Computed values

1. cubic dicalcium stannide: DFT-HSE06 theoretical band gap 1.06 eV; vs lab value: Ca2Sn (Pnma): band gap 0.9 eV (298 K, from conductivity slope or optical absorption edge, not stated which)
2. In4Ga2P3As3 (#156), at 3 GPa: DFT-HSE06 theoretical band gap 0.97 eV
3. α-strontium metasilicate: DFT-HSE06 theoretical band gap 6.43 eV
4. InGa2AlAs4 (#25), +0.8% biaxial strain in the (100) plane: DFT-HSE06 theoretical band gap 1.15 eV
5. Al2B5N6P (#160), +1.5% biaxial strain in the (0001) plane: TM theoretical band gap 0.00 eV
6. Ti2MoS5Se (P3m1): DFT-HSE06 theoretical band gap 0.00 eV
7. Pb2CaAsBr2Cl (P4/mmm): DFT-PBEsol theoretical band gap 0.00 eV
8. HgZn4S3Se2 (#160): DFT-HSE06 theoretical band gap 1.18 eV
9. YCuSe2 (#62): DFT-HSE06 theoretical band gap 2.23 eV
10. Be2Zn2TeSe3 (#6), -1% biaxial strain in the (100) plane: DFT-PBEsol theoretical band gap 1.38 eV
11. KCaBi (#129): DSH theoretical band gap 1.76 eV
12. Mn8SeTe7 (#156), on the lattice of Zn8SeTe7: r2SCAN+rVV10 theoretical band gap 0.00 eV
13. ZrTa2Ru (#99): DFT-HSE06 theoretical band gap 0.00 eV
14. ScLa (#164): DFT-HSE06 theoretical band gap 0.00 eV
15. YTiAl (#129): HSE12s+SOC theoretical band gap 0.00 eV
16. SrInO6I (#149), on the lattice of RaInO6I: r2SCAN+D3(BJ)-ATM theoretical band gap 2.64 eV
17. C49 hafnium disilicide, +1.5% biaxial strain in the (010) plane: DFT-HSE06 theoretical band gap 0.00 eV; vs lab value: unstrained HfSi2 (Cmcm): band gap 0 eV (metallic, no gap)
18. W2Mo4C5Si (#156): DFT-HSE06 theoretical band gap 0.00 eV
19. MoZn6 (#225): HISS theoretical band gap 0.00 eV
20. silver thioaluminate (AgAlS2) (#166): HISS theoretical band gap 3.00 eV; vs lab value: AgAlS2 (chalcopyrite, I-42d): band gap 3.13 eV
21. scandium sesquitelluride (Sc2Te3) (#15): HISS+SOC theoretical band gap 0.58 eV
22. NaAgGa2O4 (#166), 2 + 2 superlattice: DFT-HSE06 theoretical band gap 1.31 eV
23. BeZnGe2P2As2 (#1): TPSS theoretical band gap 1.01 eV
24. SnSi3Ge4 (P3m1), at 1 GPa: DFT-PBEsol theoretical band gap 0.00 eV